HSE predicts that In3Ge (space group I4/mmm) (remark: doubtful: it relaxed to a cell whose proportions differ from the given one's by over 8%) has a softest optical mode frequency at q = 0 (negative if unstable) of 32.70 1/cm.
GGA-PBEsol gives Zr2ZnAl (space group I4/mmm) (remark: doubtful) an intraband plasma frequency ωp (E ∥ c) of 3.193 eV.